Calculations on a Mn3 Pd2 Rh1(11-2) slab (C2/m) with r2SCAN yield a work function of 4.50 eV.
Calculations on Al2 O5 Ti1 (P-1) with G0W0@r²SCAN yield a quasi-particle gap from single-shot GW of 5.99 eV.
Calculations on DyTaN2Se (P3m1) with r2SCAN yield a ΔE_f of -1.56 eV/atom.
With vdW-DF-cx, we obtain for Cl1 Ir1 S1 (P6₃mc) a ΔE_f of -0.47 eV/atom.